DFT results

r2SCAN+rVV10 predicts that a single Ag adatom on Ir(100) has a nearest-neighbour distance to Ir at the saddle point for the most facile hop of 2.64 angstrom, an adatom height at the transition state of the easiest hop, relative to the clean surface's outermost atom of 2.24 angstrom, a QTAIM (Bader) charge at the saddle point of the lowest-barrier hop of 0.24 e and a size of the adatom's Hirshfeld spin moment at the activated state of the easiest hop of 0.00 μ_B.